{"compound": "RbTlI2Br2", "space_group": "Pnna", "system": "start: r²SCAN", "method": "derived from DFT (r²SCAN)", "band gap of the r2SCAN run from which G0W0 starts [eV]": 1.91}
{"compound": "monoclinic HfRu2Se6", "space_group": "C2/m", "method": "r²SCAN+rVV10", "formation energy [eV per atom]": -0.71}
{"compound": "triclinic K2Nb3VO11", "space_group": "P1", "method": "r²SCAN", "shear modulus [GPa]": 75, "Young's modulus [GPa]": 190}
{"compound": "tetragonal TeClF3", "space_group": "P41", "method": "HSE06", "theoretical band gap [eV]": 5.19}
{"compound": "Mo3CoP4", "space_group": "P-6m2", "method": "r²SCAN+rVV10", "density [g/cm³]": 7.15, "energy above competing phases [meV/atom]": 3, "cohesive energy [eV/atom]": 5.33, "states at Fermi level [per eV per atom]": 0.41}
{"compound": "monoclinic BeMnF6", "space_group": "P21/m", "method": "r²SCAN", "largest atomic moment [μB]": 2.30, "magnetisation [T]": 0.00, "lead of parallel spins over the best other order [meV per magnetic atom]": -1}
{"compound": "CoPt4Be3", "space_group": "I4/mmm", "method": "r²SCAN", "net magnetic moment [μB per atom]": 0.00}
{"compound": "Ti7Nb2Mn12AlSn2", "space_group": "P-3m1", "method": "r²SCAN", "formation energy [eV per atom]": -0.13}